When monoclinic MnNbSe4 in #10 is calculated with r²SCAN+rVV10, the density of states at the Fermi level is 0.35 per eV per atom. When monoclinic C10H20O2 in #4 is calculated with r²SCAN+rVV10, the conduction-band density-of-states effective mass is 2.7 m_0, the electron effective density of states (Nc) at 300 K is 1.1e+20 per cm³, the energy separation to the next conduction band is 0.21 eV, the hole effective mass m_h* is 28 m_0, the density-of-states mass m_d* for holes is 19 m_0 and the valence band effective density of states N_v at 300 K is 2.2e+21 per cm³. When rhombohedral Ta4WC5 in #166 is calculated with r²SCAN, the unscreened Drude plasma energy is 6.83 eV, the minimum Drude plasma frequency over polarization directions is 6.60 eV, the −Re(ε)/Im(ε) at a wavelength of 633 nm is 1.1, the percentage of solar radiation absorbed by an opaque slab is 28 %, the light transmittance τ_v of a 10 nm layer is 39 % and the hyperbolic window width is 0.00 eV. When tetragonal CoSb2O4 in #84 is calculated with r²SCAN+U, the rigidity modulus is 19.2 GPa, the elastic modulus is 51.9 GPa, the transverse contraction ratio is 0.35, the density is 5.60 g cm⁻³, the bulk modulus under hydrostatic loading is 57.4 GPa and the A^U is 3.8. We ran r²SCAN on orthorhombic Ti6C4Sb in #63 and found that its bulk resistivity times mean free path along the axis where the product is largest is 47.8 ×10⁻¹⁶ Ω m². When trigonal NaPdTeO6 in #163 is calculated with r²SCAN, the magnetization is 0.10 T and the spin polarization P at the Fermi energy is -100 %. We ran r²SCAN+U+rVV10 on WCl5 in C2/m and found that its valence band effective density of states N_v at 300 K is 7.5e+20 per cm³, its separation of the two highest valence bands in the VBM spin channel is 0.00 eV and its absolute energy difference between the majority- and minority-spin VBMs is 1.00 eV. When monoclinic CuAl2CrTi2S8 in #8 is calculated with r²SCAN, the logarithmic volume derivative of the magnetic moment is 0.75 and the bulk modulus under hydrostatic loading is 95.4 GPa. We ran r²SCAN + SOC on La2O(CN2)2 in C2/c and found that its valence-band spin splitting Δ_v is 0.00 meV, its valence-band spin-splitting coefficient α is 0.00 eV Å, its energy separation of the spin-split conduction bands is 0.00 meV and its k-linear conduction-band spin-splitting coefficient is 0.00 eV Å. When tetragonal SrCdMnF6 in #102 is calculated with r²SCAN+U, the valence band effective density of states N_v at 300 K is 1.1e+21 per cm³, the separation of the two highest valence bands in the VBM spin channel is 0.00 eV and the absolute energy difference between the majority- and minority-spin VBMs is 2.60 eV. When LaRhPtP in P4/nmm is calculated with r²SCAN, the bulk resistivity times mean free path along the axis where the product is largest is 24.0 ×10⁻¹⁶ Ω m². We ran HSE on tetragonal Mn2VF6 in #136 and found that its largest sphere-integrated Mn moment magnitude is 4.27 μB and its largest sphere-integrated V moment magnitude is 2.29 μB. When monoclinic GaV2O6 in #8 is calculated with HSE, the largest sphere-integrated V moment magnitude is 0.70 μB. We ran r²SCAN + SOC on PbBiCu4FeS6 in Pmc21 and found that its MAE per unit volume is 0.31 MJ/m³ and its magnetic anisotropy energy (MAE) is 0.48 meV per magnetic atom. We ran r²SCAN+rVV10 on orthorhombic CaCeCuSe3 in #63 and found that its average QTAIM atomic volume of Ca is 14.6 Å^3, its average QTAIM atomic volume of Ce is 20.4 Å^3, its average QTAIM atomic volume of Cu is 14.7 Å^3 and its average QTAIM atomic volume of Se is 32.2 Å^3. We ran r²SCAN on tetragonal Mg4AgAu15 in #123 and found that its average QTAIM atomic volume of Mg is 5.6 Å^3, its average QTAIM atomic volume of Ag is 15.3 Å^3 and its average QTAIM atomic volume of Au is 20.6 Å^3. We ran HSE on rhombohedral Cs4La3BiS8 in #166 and found that its computed band gap E_g is 3.1 eV. We ran r²SCAN on monoclinic SrMoO3(HAsO4)·H2O in #15 and found that its energy separation ΔE to the next valence band is 0.00 eV. When trigonal MgUI6 in #162 is calculated with r²SCAN+rVV10 shifted to the HSE06 gap, the refractive index in the long-wavelength limit is 2.05, the electronic contribution to the dielectric constant is 4.20, the 589 nm refractive index is 2.14, the static electronic birefringence is 0.065, the 589 nm birefringence is 0.071 and the direct-transition absorption onset at α = 1 × 10⁴ cm⁻¹ is 2.66 eV. When monoclinic NaTm(SO4)2 in #11 is calculated with r²SCAN, the conduction-band density-of-states effective mass is 5.7 m_0, the electron effective density of states (Nc) at 300 K is 3.4e+20 per cm³, the energy separation to the next conduction band is 0.00 eV, the hole effective mass m_h* is 4.9 m_0, the density-of-states mass m_d* for holes is 11 m_0 and the valence band effective density of states N_v at 300 K is 9.2e+20 per cm³. When Tl2ReBr6 in P-1 is calculated with HSE, the computed direct band gap is 2.62 eV. When tetragonal LaPaV2O8 in #82 is calculated with r²SCAN, the computed band gap E_g is 0.1 eV. We ran r²SCAN on hexagonal SrIr3Cu2 in #191 and found that its CIE 1976 lightness is 84, its CIE 1976 a* coordinate is 0.00, its yellowness (b*) is 1 and its C* is 1. We ran r²SCAN+U on monoclinic LiMnF4 in #14 and found that its ratio of bulk to shear moduli (K/G) is 1.92, its speed of longitudinal sound waves is 5.55 km s⁻¹, its transverse sound velocity is 3.07 km s⁻¹, its mean acoustic wave velocity is 3.43 km s⁻¹, its Debye temp. is 460 K and its minimum lattice thermal conductivity κ_min is 1.3 W/m-K. When orthorhombic BaNb2F11 in #72 is calculated with r²SCAN, the average QTAIM atomic volume of Ba is 24.4 Å^3, the average QTAIM atomic volume of Nb is 9.4 Å^3 and the average QTAIM atomic volume of F is 15.0 Å^3. We ran r²SCAN+U on monoclinic FeTiO3 in #9 and found that its incompressibility is 180 GPa. When FeTiO3 (ilmenite, R-3) is measured, the bulk modulus is 177 GPa (isothermal, K' fixed at 4, high-pressure X-ray diffraction). When Ca6N3H2I in P-3m1 is calculated with r²SCAN shifted to the HSE06 gap, the direct-transition absorption onset at α = 1 × 10⁴ cm⁻¹ is 3.29 eV, the computed E_onset − E_g is 0.49 eV, the direct-transition absorption onset at α = 10 × 10⁴ cm⁻¹ is 3.61 eV, the α_dir(589 nm) is 0.00 per μm and the ideal solar cell efficiency for a 0.5 μm thick absorber with direct absorption only is 2.0 %. We ran r²SCAN+U on rhombohedral ScGaCr2O6 in #146 and found that its computed direct band gap is 2.84 eV. We ran r²SCAN+rVV10 on monoclinic La6SbP2S3 in #12 (remark: metallic, and in good metals electrons carry most of the heat) and found that its ratio of bulk to shear moduli (K/G) is 1.75, its speed of longitudinal sound waves is 4.92 km s⁻¹, its transverse sound velocity is 2.80 km s⁻¹, its mean acoustic wave velocity is 3.11 km s⁻¹, its Debye temp. is 307 K and its minimum lattice thermal conductivity κ_min is 0.64 W/m-K. We ran r²SCAN+rVV10 on trigonal Rb3Bi2Cl9 in #150 and found that its cell volume per atom is 32 A^3/atom. We ran r²SCAN+rVV10 shifted to the HSE06 gap on monoclinic Cs2LaYSe4 in #10 and found that its refractive index in the long-wavelength limit is 2.25, its electronic contribution to the dielectric constant is 5.08, its 589 nm refractive index is 2.40, its static electronic birefringence is 0.078, its 589 nm birefringence is 0.109 and its direct-transition absorption onset at α = 1 × 10⁴ cm⁻¹ is 3.10 eV. When monoclinic C12H12N2S2 in #4 is calculated with r²SCAN + SOC, the valence-band spin splitting Δ_v is 0.00 meV and the energy separation of the spin-split conduction bands is 0.00 meV.